{"formula": "TaMoNiAl", "sg": "F-43m, no. 216", "case": "+0.75% uniaxial deformation along [001]", "xc": "PBEsol", "density of states within about 0.2 eV of the Fermi energy [states/eV per atom]": 0.503, "Fermi velocity averaged over the Fermi surface [10⁵ m/s]": 2.376, "ΔE vs. the undeformed cell [meV atom⁻¹]": 0.419, "uniaxial stress (tension positive) [GPa]": 1.286}
{"formula": "Ni4Ru3Al", "sg": "Pmmm, no. 47", "xc": "PBEsol", "density of states within about 0.2 eV of the Fermi energy [states/eV per atom]": 1.157}
{"formula": "Al3NiRh", "sg": "P3m1, no. 156", "xc": "GW (G0W0@PBE)", "density of states within about 0.2 eV of the Fermi energy [states/eV per atom]": 0.432}
{"formula": "PtPd5As", "sg": "P4/mmm, no. 123", "case": "-1.5% biaxial strain parallel to (001)", "xc": "r2SCAN+rVV10", "density of states within about 0.2 eV of the Fermi energy [states/eV per atom]": 0.599}
{"formula": "MnRu3", "sg": "Pmmn, no. 59", "xc": "r2SCAN", "density of states within about 0.2 eV of the Fermi energy [states/eV per atom]": 0.894}
{"formula": "Fe3Sn", "sg": "P63/mmc, no. 194", "xc": "r2SCAN", "density of states within about 0.2 eV of the Fermi energy [states/eV per atom]": 0.532, "spin polarization near the Fermi level [%]": -31.49, "largest atomic spin magnetic moment [Bohr magnetons]": 2.606, "measured": "ordered moment = 2.27 μB (D0_19, for Fe, 77 K)"}
{"formula": "SnPdTe3Se", "sg": "P3m1, no. 156", "xc": "PBEsol", "density of states within about 0.2 eV of the Fermi energy [states/eV per atom]": 0.457}
{"formula": "La3Au2", "sg": "P4/mbm, no. 127", "xc": "WC", "density of states within about 0.2 eV of the Fermi energy [states/eV per atom]": 1.171}
{"formula": "Cu5CoAl4", "sg": "P4/mmm, no. 123", "xc": "r2SCAN", "remark": "doubtful: it relaxed to a cell whose proportions differ from the given one's by over 8%", "density of states within about 0.2 eV of the Fermi energy [states/eV per atom]": 0.279, "spin polarization near the Fermi level [%]": -12.42, "largest atomic spin magnetic moment [Bohr magnetons]": 1.769}
{"formula": "Ce2N2Cl5", "sg": "Cmmm, no. 65", "case": "at 4 gigapascals", "xc": "OFR2", "remark": "doubtful", "density of states within about 0.2 eV of the Fermi energy [states/eV per atom]": 0.917}
{"formula": "Hf5Os4Co", "sg": "P4/mmm, no. 123", "xc": "AM05", "density of states within about 0.2 eV of the Fermi energy [states/eV per atom]": 0.386}
{"formula": "MnCoSb3", "sg": "Cmmm, no. 65", "case": "keeping the MnCoBi3 lattice", "xc": "rev-vdW-DF2", "density of states within about 0.2 eV of the Fermi energy [states/eV per atom]": 0.699, "spin polarization near the Fermi level [%]": -23.58, "largest atomic spin magnetic moment [Bohr magnetons]": 3.580}
{"formula": "V3Nb3Ge2Si", "sg": "P-62m, no. 189", "case": "at 20 gigapascals", "xc": "PBEsol", "density of states within about 0.2 eV of the Fermi energy [states/eV per atom]": 1.055, "spin polarization near the Fermi level [%]": -11.20, "largest atomic spin magnetic moment [Bohr magnetons]": 0.276}
{"formula": "La2FeAlSe6", "sg": "Fm-3m, no. 225", "xc": "PBEsol", "density of states within about 0.2 eV of the Fermi energy [states/eV per atom]": 0.652, "spin polarization near the Fermi level [%]": -67.86}
{"formula": "Ga3Al2N2Sb3", "sg": "Cm, no. 8", "case": "keeping the Ga3Al2N2As3 lattice", "xc": "r2SCAN+rVV10", "density of states within about 0.2 eV of the Fermi energy [states/eV per atom]": 0.086}
{"formula": "WNi3", "sg": "Pm-3n, no. 223", "xc": "LDA", "density of states within about 0.2 eV of the Fermi energy [states/eV per atom]": 0.242}